DFT results

Q: What does r2SCAN give for the manganese gallium aluminum silicide Mn4Ga5Al4Si2 (P-1)?
A: The ρ is 5.76 g/cc, the energy relative to competing phases is 108 meV/atom, the energy of cohesion is 3.51 eV/atom and the density of states at the Fermi energy is 0.33 per eV per atom.

Task: estimate the r2SCAN result for the strontium yttrium antimonide Sr3Y2Sb4 (R3).
Answer: ρ 5.13 g/cc, energy relative to competing phases 82 meV/atom and energy of cohesion 3.89 eV/atom